According to MS1, a HfAuAl(11-20) slab in No. 187 (8.8 Å thick film) has a surface energy of 1.85 J/m2.
At the HSEsol level, an isolated sheet of ZrTiSnS6 shows an ionization energy of 7.12 eV.
According to DFT-PBEsol, Ti2Cr2C3 in R-3m has a lattice constant a of 2.935 Å, a lattice constant c of 28.14 Å, a density of 5.595 g/cm³, a mean distance to the nearest neighbour of 2.030 Å and a shortest distance between two atoms of 2.014 Å.
At the DFT-PBEsol level, Zr substituting for Ti in AgMnTiS4 in Imma (1 in 4) shows a lattice constant a of 7.146 Å, a lattice constant b of 7.210 Å, a lattice constant c of 10.10 Å, a mean distance from the doped site to its 6 nearest neighbours of 2.543 Å and a change in volume per atom of 1.819 %.
At the DFT-r2SCAN level, CuInTeS in Cc shows an energy of mixing from CuInS2 and CuInTe2 in the I-42d structure of 26.14 meV/atom.
At the DFT-r2SCAN level, a FeCoPt4Ni2(100) slab in No. 139 (7.6 Å thick film) shows a net moment of 1.09 μB/atom.
At the DFT-r2SCAN level, a neutral Pd-on-Sb antisite (site 2 of 2) in Pd12GaSb3 in P4/mmm (32-atom cell, from the pure elements) shows a defect formation energy of 0.98 eV.
At the DFT-PBEsol level, a neutral Rh-on-Co antisite in Ti4RhCo in P4/mmm (24-atom cell, from the pure elements) shows a defect formation energy of -0.92 eV.